Simulation summary

Ca3BSbO3 (space group P63/mmc) by PBEsol → hole mass (harmonic mean over directions) 0.595 m_e, shear modulus (Hill average) 43.56 GPa, Young's modulus (Hill average) 106.9 GPa, elastic constant C11 147.4 GPa, elastic constant C12 43.42 GPa
Nb3Se2 (space group R-3m) by LDA → calculated band gap 0.0 eV
ZrAuIn<sub>2</sub> (space group No. 123) by RPA@r2SCAN → formation energy -0.4 eV/atom
CdHg<sub>2</sub>BeS<sub>4</sub> (space group No. 8) by HSE06 → calculated band gap 1.6 eV
MgSc<sub>3</sub>N (space group No. 221) by r²SCAN → density of states within about 0.2 eV of the Fermi level 0.909 states/eV per atom, shear modulus (Hill average) 62.21 GPa, Young's modulus (Hill average) 153.7 GPa, elastic constant C11 150.4 GPa, elastic constant C12 69.84 GPa, elastic constant C44 83.27 GPa
MoCo<sub>3</sub> (space group No. 194), at the lattice parameters of MoRh<sub>3</sub> by LDA → magnetic moment 0.2 μB/atom
MgCdHgTe3 (space group P3m1) by PBEsol → elastic constant C33 62.52 GPa, elastic constant C44 11.20 GPa, Poisson's ratio (Hill average) 0.351, longitudinal speed of sound in a polycrystal 3.129 km/s, transverse speed of sound in a polycrystal 1.498 km/s, elastic Debye temperature 154.7 K
Al<sub>6</sub>Pb<sub>5</sub> (space group No. 167) by PBEsol → volume 26 Å³/atom
monoclinic nitrogen dioxide, P = 4 GPa by PBEsol+D3 → lowest optical phonon at the zone centre (negative if imaginary) 63.82 cm⁻¹
Sr<sub>2</sub>Au<sub>2</sub>BiSb (space group No. 115) by MGGAC → density of states within about 0.4 eV of the Fermi level 0.065 states/eV per atom
BeCdSeTe (space group No. 25), +0.5% equibiaxial strain in (100) by HSE06 → lattice constant a 4.029 Å, lattice constant b 4.151 Å, lattice constant c 6.092 Å, density 5.346 g/cm³, mean distance to the nearest neighbour 2.446 Å, shortest distance from Te to its first shell of neighbours 2.467 Å
rubidium azide (RbN<sub>3</sub>) (space group No. 166) by PBEsol → elastic constant C33 39.15 GPa, elastic constant C44 2.55 GPa, Poisson's ratio (Hill average) 0.385, longitudinal speed of sound in a polycrystal 3.071 km/s, elastic Debye temperature 157.1 K
Pb<sub>2</sub>CdS<sub>3</sub> (space group No. 71), +4.5% equibiaxial strain in (001) by PET-MAD-S 1.6 (machine-learned potential) (remark: without LO-TO splitting) → highest zone-center phonon 225 cm-1
K<sub>2</sub>PBr<sub>5</sub> (space group No. 107) by LDA → formation energy -1.3 eV/atom
Ra<sub>4</sub>BiP<sub>3</sub>H<sub>4</sub> (space group No. 160) by PBEsol → volume 28 Å³/atom
ordered Sn<sub>0.5</sub>Ge<sub>0.25</sub>Si<sub>0.25</sub> (space group No. 160), -3% equibiaxial strain in (0001) by evGW0@r2SCAN → calculated band gap 0.5 eV